First-principles data

Crystal	System	Functional	Remark	Result
gaseous RhH(CO)2	name: dicarbonylhydridorhodium	r2SCAN-D4//ωB97X-D3(BJ)	not checked against measurements	vertical ionization potential 8.38 eV; IE_ad 8.26 eV; vertical first electron affinity 1.12 eV; AEA 1.46 eV; vertical electron detachment energy of the anion 1.99 eV
gaseous AlH2(NH3)	name: amminedihydridoaluminium	r2SCAN-D4//ωB97X-D3(BJ)	not checked against measurements	vertical ionization potential 6.56 eV; IE_ad 5.69 eV; adiabatic electron affinity (anion is a weakly bound complex of fragments) 0.16 eV; vertical detachment energy of the anion (weakly bound fragments) 1.36 eV
gaseous SiF3(dmp)	name: (3-dimethylaminopropyl)trifluorosilane	B2GP-PLYP-D3(BJ)//ωB97X-D3(BJ)	not checked against measurements	vertical ionization potential 9.93 eV; adiabatic ionisation energy to the rearranged cation 7.85 eV
gaseous Zn(NHtBu)2	name: bis(tert-butylamido)zinc	PBE0-D3(BJ)//ωB97X-D3(BJ)	not checked against measurements	vertical ionization potential 7.52 eV; IE_ad 7.23 eV
gaseous SiH3(NEt2)	name: (diethylamino)silane	ωB97M-V//ωB97X-D3(BJ)	not checked against measurements	vertical ionization potential 8.32 eV; IE_ad 7.85 eV
gaseous Al(tBu)Cl2	name: (tert-butyl)dichloroaluminium	B2GP-PLYP-D3(BJ)//ωB97X-D3(BJ)	-	vertical ionization potential 9.59 eV; IE_ad 8.67 eV
gaseous Ti(NMe2)2	name: bis(dimethylamido)titanium	PBE0-D3(BJ)//ωB97X-D3(BJ)	not checked against measurements	vertical ionization potential 5.82 eV; IE_ad 5.73 eV; vertical first electron affinity 0.18 eV; AEA 0.25 eV; vertical electron detachment energy of the anion 0.28 eV
gaseous GeMeBr	name: bromo(methyl)germanium	CCSD(T)//ωB97X-D3(BJ)	not checked against measurements	vertical ionization potential 9.07 eV; IE_ad 8.72 eV; vertical first electron affinity 0.96 eV; AEA 1.14 eV; vertical electron detachment energy of the anion 1.28 eV
gaseous H2NCH2CH2NH2	name: ethylenediamine	ωB97M-V//ωB97X-D3(BJ)	-	vertical ionization potential 9.14 eV; IE_ad 8.02 eV
gaseous ZrClBr	name: bromochlorozirconium	r2SCAN-D4//ωB97X-D3(BJ)	not a one-electron transition, so may not be a spectrum's first strong band	vertical ionization potential 7.54 eV
gaseous MoO3	name: molybdenum trioxide	CCSD(T)//ωB97X-D3(BJ)	not checked against measurements; spin-contaminated	vertical ionization potential 11.51 eV
gaseous SnCl3(O2CH)	name: trichloro(formato)tin	ωB97M-V//ωB97X-D3(BJ)	not checked against measurements	vertical ionization potential 11.71 eV; adiabatic ionisation energy to the rearranged cation 10.53 eV; vertical first electron affinity 0.93 eV; AEA 2.40 eV; vertical electron detachment energy of the anion 3.82 eV